Simulation summary

| Compound | Case | Method | Remark | Result |
|---|---|---|---|---|
| gaseous WOCl3 | at 10 Pa with 100 Pa N2 as the bath gas | unimolecular rate theory on ωB97M-V//PBE0-D3(BJ) | this method missed its lab check on main-group rates; a ground state's spin is unsure | log10 of an upper bound on the total one-step unimolecular decomposition rate in s⁻¹ (100 °C) -33.7; log10 of an upper bound on the total one-step unimolecular decomposition rate in s⁻¹ (200 °C) -23.3; log10 of an upper bound on the total one-step unimolecular decomposition rate in s⁻¹ (300 °C) -16.7; log10 of an upper bound on the total one-step unimolecular decomposition rate in s⁻¹ (400 °C) -12.1 |
| gaseous SiBr3I | at 10 Pa with 100 Pa N2 as the bath gas | unimolecular rate theory on PBE0-D3(BJ) | the same calculation in ωB97M-V missed its lab check on main-group rates | log10 of an upper bound on the total one-step unimolecular decomposition rate in s⁻¹ (100 °C) -22.4; log10 of an upper bound on the total one-step unimolecular decomposition rate in s⁻¹ (200 °C) -14.7; log10 of an upper bound on the total one-step unimolecular decomposition rate in s⁻¹ (300 °C) -9.8; log10 of an upper bound on the total one-step unimolecular decomposition rate in s⁻¹ (400 °C) -6.5; temperature at which an upper bound on the total one-step unimolecular decomposition rate reaches 0.01 s⁻¹ 620 °C |
| gaseous Al(MeCp)(CH3)2 | at 10 Pa with 100 Pa N2 as the bath gas | unimolecular rate theory on ωB97M(2)//PBE0-D3(BJ) | the same calculation in ωB97M-V missed its lab check on main-group rates | log10 of an upper bound on the total one-step unimolecular decomposition rate in s⁻¹ (100 °C) -14.1; log10 of an upper bound on the total one-step unimolecular decomposition rate in s⁻¹ (200 °C) -8.4; log10 of an upper bound on the total one-step unimolecular decomposition rate in s⁻¹ (300 °C) -4.6; log10 of an upper bound on the total one-step unimolecular decomposition rate in s⁻¹ (400 °C) -1.9; temperature at which an upper bound on the total one-step unimolecular decomposition rate reaches 0.01 s⁻¹ 395 °C |
| gaseous Ru(CH2CHCH2)2(cod) | 10 Pa in 100 Pa of N2, cod: 1,5-cyclooctadiene | unimolecular rate theory on r2SCAN-D4//PBE0-D3(BJ) | the same calculation in ωB97M-V missed its lab check on main-group rates; faster routes may be missing | log10 of an upper bound on the total one-step unimolecular decomposition rate in s⁻¹ (100 °C) -9.0; log10 of an upper bound on the total one-step unimolecular decomposition rate in s⁻¹ (200 °C) -2.5; log10 of an upper bound on the total one-step unimolecular decomposition rate in s⁻¹ (300 °C) 1.7; log10 of an upper bound on the total one-step unimolecular decomposition rate in s⁻¹ (400 °C) 4.6; temperature at which an upper bound on the total one-step unimolecular decomposition rate reaches 0.01 s⁻¹ 210 °C |
| gaseous SiF3CH3 | at 10 Pa with 100 Pa N2 as the bath gas | unimolecular rate theory on ωB97M(2)//PBE0-D3(BJ) | the same calculation in ωB97M-V missed its lab check on main-group rates | log10 of an upper bound on the total one-step unimolecular decomposition rate in s⁻¹ (100 °C) -41.7; log10 of an upper bound on the total one-step unimolecular decomposition rate in s⁻¹ (200 °C) -29.0; log10 of an upper bound on the total one-step unimolecular decomposition rate in s⁻¹ (300 °C) -20.7; log10 of an upper bound on the total one-step unimolecular decomposition rate in s⁻¹ (400 °C) -14.9 |
| gaseous Ru(EtCp)(dmpd) | 10 Pa in 100 Pa of N2, dmpd: 2,4-dimethylpentadienyl | unimolecular rate theory on ωB97M-V//PBE0-D3(BJ) | this method missed its lab check on main-group rates | log10 of an upper bound on the total one-step unimolecular decomposition rate in s⁻¹ (100 °C) -28.8; log10 of an upper bound on the total one-step unimolecular decomposition rate in s⁻¹ (200 °C) -18.6; log10 of an upper bound on the total one-step unimolecular decomposition rate in s⁻¹ (300 °C) -11.9; log10 of an upper bound on the total one-step unimolecular decomposition rate in s⁻¹ (400 °C) -7.2; temperature at which an upper bound on the total one-step unimolecular decomposition rate reaches 0.01 s⁻¹ 560 °C |
| gaseous MoF4 | 10 Pa in 100 Pa of N2 | unimolecular rate theory on PBE0-D3(BJ) | the same calculation in ωB97M-V missed its lab check on main-group rates | log10 of an upper bound on the total one-step unimolecular decomposition rate in s⁻¹ (100 °C) -43.5; log10 of an upper bound on the total one-step unimolecular decomposition rate in s⁻¹ (200 °C) -30.9; log10 of an upper bound on the total one-step unimolecular decomposition rate in s⁻¹ (300 °C) -22.8; log10 of an upper bound on the total one-step unimolecular decomposition rate in s⁻¹ (400 °C) -17.3 |
| gaseous Si3H8 | at 10 Pa with 100 Pa N2 as the bath gas | unimolecular rate theory on ωB97M-V//PBE0-D3(BJ) | this method missed its lab check on main-group rates | log10 of an upper bound on the total one-step unimolecular decomposition rate in s⁻¹ (100 °C) -12.9; log10 of an upper bound on the total one-step unimolecular decomposition rate in s⁻¹ (200 °C) -6.4; log10 of an upper bound on the total one-step unimolecular decomposition rate in s⁻¹ (300 °C) -2.3; log10 of an upper bound on the total one-step unimolecular decomposition rate in s⁻¹ (400 °C) 0.6; temperature at which an upper bound on the total one-step unimolecular decomposition rate reaches 0.01 s⁻¹ 310 °C |
| gaseous CH3C(CH3)NCCH | at 10 Pa with 100 Pa N2 as the bath gas | unimolecular rate theory on ωB97M-V//PBE0-D3(BJ) | this method missed its lab check on main-group rates; faster routes may be missing | log10 of an upper bound on the total one-step unimolecular decomposition rate in s⁻¹ (100 °C) -34.3; log10 of an upper bound on the total one-step unimolecular decomposition rate in s⁻¹ (200 °C) -23.5; log10 of an upper bound on the total one-step unimolecular decomposition rate in s⁻¹ (300 °C) -16.4; log10 of an upper bound on the total one-step unimolecular decomposition rate in s⁻¹ (400 °C) -11.3; temperature at which an upper bound on the total one-step unimolecular decomposition rate reaches 0.01 s⁻¹ 705 °C |
| gaseous CH3CH(CH3)CH(CH3)CH3 | at 10 Pa with 100 Pa N2 as the bath gas | unimolecular rate theory on ωB97M(2)//PBE0-D3(BJ) | the same calculation in ωB97M-V missed its lab check on main-group rates; faster routes may be missing | log10 of an upper bound on the total one-step unimolecular decomposition rate in s⁻¹ (100 °C) -29.0; log10 of an upper bound on the total one-step unimolecular decomposition rate in s⁻¹ (200 °C) -18.5; log10 of an upper bound on the total one-step unimolecular decomposition rate in s⁻¹ (300 °C) -11.6; log10 of an upper bound on the total one-step unimolecular decomposition rate in s⁻¹ (400 °C) -6.8; temperature at which an upper bound on the total one-step unimolecular decomposition rate reaches 0.01 s⁻¹ 545 °C |
| gaseous WCl4 | at 10 Pa with 100 Pa N2 as the bath gas | unimolecular rate theory on CCSD(T)//PBE0-D3(BJ) | the same calculation in ωB97M-V missed its lab check on main-group rates | log10 of an upper bound on the total one-step unimolecular decomposition rate in s⁻¹ (100 °C) -33.1; log10 of an upper bound on the total one-step unimolecular decomposition rate in s⁻¹ (200 °C) -22.7; log10 of an upper bound on the total one-step unimolecular decomposition rate in s⁻¹ (300 °C) -16.2; log10 of an upper bound on the total one-step unimolecular decomposition rate in s⁻¹ (400 °C) -11.8 |
| gaseous CH3C(CH2)NCH2 | 10 Pa in 100 Pa of N2 | unimolecular rate theory on r2SCAN-D4//PBE0-D3(BJ) | the same calculation in ωB97M-V missed its lab check on main-group rates; faster routes may be missing | log10 of an upper bound on the total one-step unimolecular decomposition rate in s⁻¹ (100 °C) -25.1; log10 of an upper bound on the total one-step unimolecular decomposition rate in s⁻¹ (200 °C) -15.7; log10 of an upper bound on the total one-step unimolecular decomposition rate in s⁻¹ (300 °C) -9.6; log10 of an upper bound on the total one-step unimolecular decomposition rate in s⁻¹ (400 °C) -5.3; temperature at which an upper bound on the total one-step unimolecular decomposition rate reaches 0.01 s⁻¹ 510 °C |
| gaseous MoO2F | 10 Pa in 100 Pa of N2 | unimolecular rate theory on PBE0-D3(BJ) | the same calculation in ωB97M-V missed its lab check on main-group rates | log10 of an upper bound on the total one-step unimolecular decomposition rate in s⁻¹ (100 °C) -63.6; log10 of an upper bound on the total one-step unimolecular decomposition rate in s⁻¹ (200 °C) -47.4; log10 of an upper bound on the total one-step unimolecular decomposition rate in s⁻¹ (300 °C) -36.9; log10 of an upper bound on the total one-step unimolecular decomposition rate in s⁻¹ (400 °C) -29.6 |
| gaseous Nb(N(CH3)2)5 | 10 Pa in 100 Pa of N2 | unimolecular rate theory on ωB97M-V//PBE0-D3(BJ) | this method missed its lab check on main-group rates | log10 of an upper bound on the total one-step unimolecular decomposition rate in s⁻¹ (100 °C) -5.1; log10 of an upper bound on the total one-step unimolecular decomposition rate in s⁻¹ (200 °C) -1.1; log10 of an upper bound on the total one-step unimolecular decomposition rate in s⁻¹ (300 °C) 2.0; log10 of an upper bound on the total one-step unimolecular decomposition rate in s⁻¹ (400 °C) 4.5; temperature at which an upper bound on the total one-step unimolecular decomposition rate reaches 0.01 s⁻¹ 175 °C |
| gaseous CHCCHCCF2 | at 10 Pa with 100 Pa N2 as the bath gas | unimolecular rate theory on ωB97M-V//PBE0-D3(BJ) | this method missed its lab check on main-group rates; faster routes may be missing | log10 of an upper bound on the total one-step unimolecular decomposition rate in s⁻¹ (100 °C) -31.6; log10 of an upper bound on the total one-step unimolecular decomposition rate in s⁻¹ (200 °C) -21.3; log10 of an upper bound on the total one-step unimolecular decomposition rate in s⁻¹ (300 °C) -14.7; log10 of an upper bound on the total one-step unimolecular decomposition rate in s⁻¹ (400 °C) -9.9; temperature at which an upper bound on the total one-step unimolecular decomposition rate reaches 0.01 s⁻¹ 680 °C |
| gaseous CF3C(O)CCOH | 10 Pa in 100 Pa of N2 | unimolecular rate theory on CCSD(T)//PBE0-D3(BJ) | the same calculation in ωB97M-V missed its lab check on main-group rates; faster routes may be missing | log10 of an upper bound on the total one-step unimolecular decomposition rate in s⁻¹ (100 °C) -24.0; log10 of an upper bound on the total one-step unimolecular decomposition rate in s⁻¹ (200 °C) -14.9; log10 of an upper bound on the total one-step unimolecular decomposition rate in s⁻¹ (300 °C) -8.9; log10 of an upper bound on the total one-step unimolecular decomposition rate in s⁻¹ (400 °C) -4.7; temperature at which an upper bound on the total one-step unimolecular decomposition rate reaches 0.01 s⁻¹ 490 °C |